Calculated properties

We ran HSE06 on a film with its surfaces parallel to the (110) planes of SrMnZrN3 (about 9 Å thick (on the ordered crystal's own axes)) and found that its theoretical E_gap is 0.9 eV.
When a neutral iodine-site vacancy in a sheet of cadmium iodide (36-atom cell, I-rich) is calculated with LDA (remark: doubtful: it includes the strain energy of another functional's geometry), the formation enthalpy is 3.0 eV.
When a (110)-oriented surface of wurtzite-stannite Ag2ZnGeS4 (10.2 Å film) is calculated with HSE06, the specific surface energy is 0.2 J/m².
We ran LDA on substitutional germanium on the carbon site (site 3 of 5) in Nb2Si3C5 (space group P3m1) (1 in 20) (remark: doubtful: it includes the strain energy of another functional's geometry) and found that its substitution energy E_sub is 2.5 eV.